Computed values

When Sn2Sb2Te3S2 (space group Cm) (-4.5% biaxial strain in the (100) plane) is calculated with DFT-LDA, the volume is 27.1 Å³ per atom.